Calculated properties

Nb3CrC4 [Pm-3m], -2% biaxial strain in the (001) plane; PET-OMat-S (machine-learned potential); cell volume per atom: 10.6 A^3/atom
NbSe<sub>5</sub>V [C2]; PET-OMat-S (machine-learned potential); compression modulus: 48 GPa
Ag<sub>3</sub>CdIn<sub>4</sub>Sr<sub>4</sub> [Pm]; DFT (PBEsol); mean density of states in a window of roughly ±0.4 eV centred on E<sub>F</sub>: 0.515 states/eV per atom; arithmetic mean of the Voigt and Reuss shear moduli: 20.91 GPa; Young's modulus (Voigt–Reuss–Hill average): 54.30 GPa; highest Γ-point phonon frequency of the simulation cell: 150.7 cm-1; energy relative to the composition-weighted average of SrAgIn and SrCdIn in their Imm2 forms: -3.472 meV per atom; ν<sub>H</sub>: 0.298
LaAg3Au [Imm2]; DFT (PBEsol); E<sub>form</sub>: -0.29 eV per atom
CuNb2Sb3 [P-4m2]; PET-MAD-S 1.6 (machine-learned potential); cell volume per atom: 20.0 A^3/atom
BeCd<sub>2</sub>MgSSe<sub>3</sub> [Pm]; hybrid DFT (HSE06); lowest zone-center optical phonon frequency (negative if imaginary): 28.60 cm-1
wurtzite aluminum nitride, (11-20) biaxial strain, ε = -2.4%; DD-r2SCANH; calculated E<sub>g</sub>^dir: 6.740 eV [expt.: unstrained AlN (wurtzite, P63mc): band gap = 6.2 eV (298 K)]
CaMgO<sub>8</sub>Ti<sub>4</sub> [Amm2]; DFT (r2SCAN); calculated density: 4.454 g/cm³; mean nearest-neighbour distance: 2.036 Å; cell parameter a: 10.00 Å; b: 2.964 Å; c-axis lattice parameter: 9.655 Å; average distance between Ca and its 6 nearest neighbours: 2.333 Å